{"compound": "MoO2", "space_group": "No. 160", "method": "r2SCAN+rVV10", "median energy of optical transitions [eV]": 4.278}
{"compound": "SnSe2", "space_group": "I-42d", "method": "r2SCAN+D3(BJ)", "median energy of optical transitions [eV]": 4.878}
{"compound": "LaGaTeSe", "space_group": "Pm", "system": "4 + 4 superlattice", "method": "MS-PBEl", "median energy of optical transitions [eV]": 3.399}
{"compound": "Al2SbAs", "space_group": "No. 65", "system": "(3,3) superlattice", "method": "sX-LDA", "median energy of optical transitions [eV]": 4.269}
{"compound": "Cu2KRbC4", "space_group": "No. 115", "system": "(1,1) superlattice", "method": "MS-PBEl", "median energy of optical transitions [eV]": 4.553}
{"compound": "Ge2STe", "space_group": "No. 6", "method": "HSE06", "median energy of optical transitions [eV]": 3.006}
{"compound": "Al2SeSBrCl", "space_group": "No. 6", "system": "(2,2) superlattice", "method": "evGW0@r2SCAN", "median energy of optical transitions [eV]": 9.733}
{"compound": "HgZnBa2O4", "space_group": "No. 10", "system": "(1,1) superlattice", "method": "PBEsol", "median energy of optical transitions [eV]": 6.953}
{"compound": "TiGeO4", "space_group": "No. 65", "system": "(1,1) superlattice", "method": "SCAN", "median energy of optical transitions [eV]": 7.162}
{"compound": "InBiV2O8", "space_group": "P2/c", "system": "2 + 2 superlattice", "method": "PBEsol", "median energy of optical transitions [eV]": 5.554, "harmonic mean of the directional hole effective masses [m_e]": 0.928}
{"compound": "ZrHfSSe3", "space_group": "No. 6", "method": "rev-vdW-DF2", "median energy of optical transitions [eV]": 2.439}
{"compound": "B2AsP", "space_group": "P-4m2", "system": "2 + 2 superlattice", "method": "DD-PBE0", "median energy of optical transitions [eV]": 6.611}